Calculated properties

r²SCAN gives Zn3B7O13Cl in F-43c an electron effective mass of 0.60 electron masses.
r2SCAN+rVV10 predicts that C28H16Br4N4 in P-1 has an electron effective mass of 3.20 electron masses.
r2SCAN+rVV10 gives Zn3PAt3 in Pm an electron effective mass of 0.14 electron masses.
r2SCAN+rVV10 gives CaHgGa2Br8 in R-3 an electron effective mass of 2.20 electron masses.